CoF$_{6}$Sr [R-3m, no. 166], ε_[1-100] = +0.75%, uniaxial by PBEsol → DOS within ~0.2 eV of E$_{F}$ 0.775 states/eV per atom, spin polarization near the Fermi level -99.97 %, largest on-site spin moment 0.734 μ_B
Au$_{2}$CuNb$_{3}$Zn$_{6}$ [Cmmm, no. 65] by PBEsol → min. optical phonon freq. at Γ (imag. as negative) 51.12 1/cm
AsGeMgP [R3m, no. 160] by PBEsol (remark: without LO-TO splitting) → highest phonon wavenumber at q = 0 (without LO–TO splitting) 399 1/cm
ILaNa$_{2}$O$_{6}$ [R-3, no. 148], -2% isotropic strain within the (11-20) plane by PBEsol (remark: without LO-TO splitting) → highest phonon wavenumber at q = 0 (without LO–TO splitting) 745 1/cm